r2SCAN+rVV10 predicts that the reaction [C5H6O2]H* + Ru(EtCp)(NC4H4) → [C5H6O2]Ru(NC4H4)* + EtCpH (Ru(EtCp)(NC4H4) = (ethylcyclopentadienyl)(pyrrolyl)ruthenium) at a full inhibitor layer of acetylacetone (enol) (bound by Hacac → C5H7O2* + ½ H2; 2.5 per nm²) on Ru (0001), bare (1.57 nm² cell) (remark: not checked against measurements; from a constrained structure, not a true saddle) has a transition-state energy (relative to the separated reactants) of 3.09 eV and an activation barrier (from the adsorbed state) of 4.02 eV.
HSE06 on r2SCAN geometries predicts that an O atom (bonded to 2 In and 1 Zn; 3.82 Å from the defect) at an O vacancy holding one H (charge +1; as H on metal; the missing O was bonded to 4 In; nearest metals In at 2.0 Å, In at 2.3 Å, In at 2.6 Å, In at 2.7 Å and Ga at 3.4 Å) in amorphous indium gallium zinc oxide with an atomic ratio of In:Ga:Zn = 10:1:1 (remark: such values missed their lab check; a learned potential made the glass) has a quadrupole coupling C_Q of ¹⁷O of 4.35 MHz.
r2SCAN-D4//ωB97X-D3(BJ) predicts that the gas-phase ion-pair formation e⁻ + CoMe(CO)2 → CoMe(CO)⁻ + CO⁺ + e⁻ (remark: not checked against measurements) has a thermochemical threshold energy at 0 K of 13.67 eV.
r2SCAN+rVV10//rev-vdW-DF2 gives the RhO(CH2CHCH2)/Rh(111) adsorption system (remark: the same calculation in rev-vdW-DF2 missed its lab check; the slab's lower magnetic state isn't used) a formation energy (against Rh(s), CH4(g), H2O(g) and H2(g)) of 3.50 eV.
HSE06 ΔSCF on r2SCAN geometries gives a vacant germanium site (Va(Ge)) in α-quartz GeO2 (charge -4, atom: O with 2 Ge at 1.75 to 1.92 Å, part of the defect) (remark: such values missed their lab check; an unsure alignment) a core-level O 1s binding-energy shift (relative to the perfect crystal) of -3.40 eV.
CCSD(T)//PBE0-D3(BJ) gives the gas-phase reaction RuCp(SiH3)(CO)2 → Ru(SiH3)(CO)2 + Cp (remark: not checked against measurements) a bond dissociation enthalpy at 298 K of 481.9 kJ/mol.
r2SCAN+rVV10 gives the reaction Mo(PhEt)2 → C16H19Mo* + H* (by C-H scission, on the surface's metal atoms; Mo(PhEt)2 = bis(ethylbenzene)molybdenum) on clean TiN (100) facet (1.16 nm² cell) (remark: crowded by its periodic images) a C-H distance at the transition state (a bond that the reaction breaks) of 1.70 Å, a lower bound on the transition state's imaginary frequency of 463 cm-1 and a zero-point correction to the transition-state energy (relative to the separated reactants) of -0.18 eV.
r2SCAN on r2SCAN+rVV10 geometries gives an F atom (bonded to Hf; one of 2 alike) of intact adsorbed HfF4 on hydroxylated (-111) face of monoclinic-phase HfO2 bearing 2.3 terminal and 2.3 bridging OH groups per square nanometer (coverage 0.76 per nm²) a Bader charge of F (ground state) of -0.69 e, a Bader charge of F (with the core hole, counting its charge) of 0.05 e, an adsorbate's gain of Bader electrons with the core hole (which overstates the charge transfer) of 0.20 and a range of the initial-state F 1s shifts over the like atoms (highest less lowest) of 0.25 eV.
r2SCAN on r2SCAN+rVV10 geometries gives one HF molecule in amorphous organosilicate dielectric (SiCOH) containing one -CH3 group per silicon atom (simulated as Si22C22O33H66) (remark: not checked against measurements; the glass is a bond-switching model) a solution energy at the lowest site (from the free gas, negative if bound, median over 5 cells) of -0.44 eV.
LAK on r2SCAN geometries gives Si (Fd-3m) doped with 1.85 at.% substitutional B (9.2×10²⁰ cm⁻³) (periodic array of neutral dopants, at the undoped r2SCAN lattice, no spin-orbit coupling) (remark: not checked against measurements) a theoretical band gap of the undoped host of 1.136 eV.
HSE06-D3(BJ)//r2SCAN+rVV10 gives the reaction AlH2* + F* + SiH4(g) → AlH3* + SiH3F(g) at a top Al atom (originally bonded to 5 F) on five-coordinate site of α-AlF3(01-12) (1.92 nm² cell) (remark: not checked against measurements) a reaction energy of the ligand's uptake of 1.10 eV.
B3LYP-D4/C-PCM with no outer waters gives NbOF2(OH)2(H2O)⁻ (aq) (distorted octahedral, singlet) a shortest bond length from Nb to F of 1.987 Å, a longest bond length from Nb to F of 1.997 Å, a bond length from Nb to oxo of 1.743 Å, a shortest bond length from Nb to hydroxide of 1.972 Å, a longest bond length from Nb to hydroxide of 1.989 Å and a bond length from Nb to water of 2.494 Å.
rev-vdW-DF2 gives the decomposition of chemisorbed or physisorbed SiFI to surface-bound SiI and F on Co/Si-terminated CoSi(100) a F-Si distance in the transition state (breaking bond) of 2.04 Å, a magnitude of the transition state's imaginary frequency (rigid slab) of 154 cm-1, a net Bader charge on the adsorbate in the transition state of -0.39 e and a zero-point correction to the forward barrier of -0.03 eV.
CCSD(T)//ωB97X-D3(BJ) predicts that dissociative electron attachment to gas-phase TeO2F2 yielding F⁻ and TeO2F (remark: not checked against measurements) has a thermochemical threshold energy at 0 K of 0.36 eV.
DFT-r2SCAN predicts that diffusion of the Al self-interstitial along the Σ3 (111)[1-10] symmetric tilt grain boundary in CsCl-type RuAl (remark: not checked against measurements; the defect's lowest form includes an antisite, and might come apart) has a segregation energy from the same defect in bulk RuAl (negative if bound) of -3.91 eV.
PBEsol on rescaled r2SCAN geometries (VASP) gives N-site As at the (111) ISF in aluminum nitride (AlN) (F-43m) (charge 0, relative to its site in the bulk) (remark: not checked against measurements) a site energy (0.3 Å from the fault's middle towards the anion face, in hexagonal stacking) of 0.240 eV, a site energy (2.2 Å from the fault's middle towards the cation face, in hexagonal stacking) of 0.120 eV and a site energy (4.7 Å from the fault's middle towards the cation face, in cubic stacking) of -0.062 eV.
RPBE on rescaled rev-vdW-DF2 geometries predicts that P in place of one Si atom 0.6 Å below the Ni-terminated δ-Ni2Si(100) surface (axes b < a < c) (remark: the same calculation in rev-vdW-DF2 missed its lab check on pure metals; the clean slab may be magnetic) has a substitution energy (P taken from gaseous PH3 minus 3/2 H2, Si returned to solid Si) of -0.33 eV.
r2SCAN+rVV10 predicts that the reaction B-O + NH3 → B-NH2 + H-O of one molecule with one B-O bond in Si30B8O72 glass (a borosilicate with cation ratio B:Si = 4:15) (at one 1.36 Å bond picked as typical, with the attacked B bonded to 3 O, and the leaving O to 1 B and 1 Si at an angle of 143° to the bond, at the transition state) (remark: the glass is a bond-switching model) has a Bader charge of the attacked B of 2.40 e, a Bader charge of the leaving O of -1.50 e, a Bader charge of the molecule's N of -1.57 e and a Bader charge of the transferred H of 0.60 e.
r2SCAN+rVV10 predicts that polar o-ZrO2 (Pca2_1) with a cation sublattice that is 12.5% Nb and 3.12% vacant, the vacancies compensating the Nb (stress-free, one quasi-random Zr27Nb4O64 cell, single domain, axis 1 the long one and 3 along the polarization as counted from fluorite) (remark: not checked against measurements) has an elastic constant C11 of 315 GPa, an elastic constant C22 of 333 GPa, an elastic constant C33 of 331 GPa, an elastic constant C23 of 100 GPa, an elastic constant C13 of 80 GPa and an elastic constant C12 of 110 GPa.
r2SCAN-D4//ωB97X-D3(BJ) gives the bimolecular oxidative-addition reaction between RhCl(PF3)2(g) and HCl(g) producing RhHCl2(PF3)2(g) (remark: the same calculation in ωB97M-V missed its lab check on transition metals' reaction enthalpies) a reaction enthalpy at 298 K of -79.5 kJ/mol.
DFT-r2SCAN gives an O atom (bonded to 4 In; 3.72 Å from the defect) at an O vacancy (charge +2; the missing O was bonded to 1 Ga and 2 Zn; nearest metals Zn at 2.4 Å, Zn at 2.5 Å, Ga at 2.7 Å, In at 2.9 Å and Ga at 3.4 Å) in amorphous indium gallium zinc oxide with an atomic ratio of In:Ga:Zn = 5:1:3 (remark: not checked against measurements; a learned potential made the glass; without the cell's charged background, about 0.2 eV higher per unit of positive charge; with the core hole its sign may differ) an initial-state O 1s binding-energy shift (relative to its element's mean in the defect-free film) of 0.25 eV and an initial-state O 1s binding-energy shift (relative to the same atom without the defect) of 0.04 eV.
ωB97X-D3(BJ) predicts that gaseous Si(OCH3)2(CH2CH2CH3)(Si(OSiH3)3) has a dipole moment of 1.90 D.
DFT-r2SCAN predicts that ruthenium silicide (RuSi) (Pm-3m) (in tension along [111], other stresses relaxed) has a stiffness of the softest long-wavelength acoustic wave (at 5% tensile strain) of 78.8 GPa and a stiffness of the softest long-wavelength acoustic wave (at 7.5% tensile strain) of 71.7 GPa.
r2SCAN-D4/SMD//B3LYP-D4 gives Si-O bond breaking by H2F3⁻(aq) in SiO2 modeled as a SiF3-OSiH3 cluster (3 further explicit waters, etchant at 1 mol/L, associative path) (remark: this method missed its lab check) a Gibbs energy of the reactant complex relative to the separated reactants (25 °C) of 14.2 kJ/mol, a Gibbs energy of the first transition state relative to the separated reactants (Si-F forms, 25 °C) of 20.8 kJ/mol, a Gibbs energy of the first intermediate relative to the separated reactants (adduct, 25 °C) of -27.8 kJ/mol, a Gibbs energy of the second transition state relative to the separated reactants (Si-F forms and 3 H transfers, 25 °C) of -1.8 kJ/mol, a Gibbs energy of the second intermediate relative to the separated reactants (adduct, 25 °C) of -42.1 kJ/mol and a Gibbs energy of the third intermediate relative to the separated reactants (adduct, 25 °C) of -41.8 kJ/mol.
scalar-relativistic r2SCAN gives a single gas-phase pair of neutral B and Mg atoms (lowest electronic state found, the interaction energy over the bare nuclei's repulsion) (remark: not checked against measurements) a screening function (0.07 Å apart) of 0.640, a screening function (0.1 Å apart) of 0.547, a screening function (0.125 Å apart) of 0.480, a screening function (0.15 Å apart) of 0.424, a screening function (0.2 Å apart) of 0.340 and a screening function (0.25 Å apart) of 0.284.
DFT-r2SCAN gives an In atom (bonded to 6 O; 3.86 Å from the defect) at interstitial H (charge -1; as a hydroxyl; nearest metals In at 2.6 Å, In at 2.7 Å, In at 2.8 Å, In at 2.9 Å and In at 3.1 Å) in a-In-Ga-O (cation ratio In:Ga = 3:1) (remark: not checked against measurements; a learned potential made the glass; it may ionize in a larger cell; metals trap two of the electrons, and in HSE06 such forms are almost never as stable as charge +1; without the cell's charged background, about 0.2 eV higher per unit of positive charge; with the core hole its sign may differ) an initial-state In 1s binding-energy shift (relative to its element's mean in the defect-free film) of -0.07 eV and an initial-state In 1s binding-energy shift (relative to the same atom without the defect) of -0.25 eV.
DFT-HSE06 gives interstitial hydrogen (H(i)) in Si (charge 0, spin 1/2, about D3d symmetry, nucleus: H with 2 Si at 1.62 Å, part of the defect, 1.62 Å from the atom with the most spin) (remark: this charge is never the stable one; probably depends on the cell's size) a principal ¹H hyperfine value (smallest in size) of -21.7 MHz, a principal ¹H hyperfine value (middle in size) of -53.6 MHz and a principal ¹H hyperfine value (largest in size) of -53.6 MHz.
DFT-r2SCAN predicts that an O atom (bonded to 1 In and 3 Ga; 2.94 Å from the defect) at interstitial H (charge -1; as H on metal; nearest metals Ga at 1.7 Å, In at 2.3 Å, Ga at 2.5 Å, Ga at 2.6 Å and Zn at 3.1 Å) in a-InGaZnO4 obtained at a quenching rate of 270 K ps⁻¹ (remark: such values missed their lab check; a learned potential made the glass; usually not the lowest form at this charge) has a quadrupole coupling C_Q of ¹⁷O of 3.39 MHz and a field-gradient asymmetry η of 0.25.
HSE06 on r2SCAN geometries predicts that a Zn atom (neighbours O at 1.97, 2.00, 2.02, 2.08 and 2.10 Å; nearest metal Ga at 2.96 Å; 7.36 Å from the defect) at interstitial H (charge 0; as H on metal; nearest metals Ga at 1.8 Å, In at 2.0 Å, Zn at 2.4 Å, In at 2.5 Å and Ga at 2.8 Å) in amorphous In-Ga-Zn oxide (In:Ga:Zn = 3:2:1) (remark: a learned potential made the glass; the structure isn't a minimum in HSE06; this form is never the stable one in HSE06) has a net s spin on the atom (in its PAW sphere) of -0.010 electrons, a net p spin on the atom (in its PAW sphere) of -0.009 electrons and a net d spin on the atom (in its PAW sphere) of 0.068 electrons.
ωB97M-V//ωB97X-D3(BJ) gives the gas-phase dissociation iPrNH2⁺ → CH3CH(CH2)NH2⁺ (rearranged) + H (parent molecule: isopropylamine) (remark: not checked against measurements) a dissociation energy at 0 K of 0.38 eV.
transition-state theory on r2SCAN+rVV10 gives the reaction Ru(tmm)(CO)3 → Ru(tmm)(CO)2* + CO (Ru(tmm)(CO)3 = tricarbonyl(trimethylenemethane)ruthenium) at a full inhibitor layer of 1,3-dimethylimidazol-2-ylidene (bound by IMe + H* → C5H9N2*; 0.7 per nm²) on amorphous SiO2 with 4.1 OH per nm² (1.45 nm² cell, gas at 10 Pa) (remark: not checked against measurements; from a constrained structure, not a true saddle; one patch of a glass that a learned potential made; the slab has a lower form; with estimated vibrations) a Arrhenius activation energy of the reaction from the adsorbed state (250 °C) of 1.61 eV, a log10 of the prefactor of the reaction from the adsorbed state in s⁻¹ (250 °C) of 11.9, a log10 of the rate constant of the reaction from the adsorbed state in s⁻¹ (250 °C) of -3.6, a log10 of the reverse rate constant in s⁻¹ (250 °C) of 6.6 and a log10 of the reaction probability per collision (250 °C) of -15.4.
DFT-r2SCAN predicts that H at the Σ7 symmetric tilt grain boundary of bcc Mo with boundary plane (321) and tilt axis [-111] (most stable interstitial site, one solute atom per 0.93 nm²) (remark: this method missed its lab check) has a segregation energy from an interstitial site in bulk Mo (negative if bound) of -0.81 eV.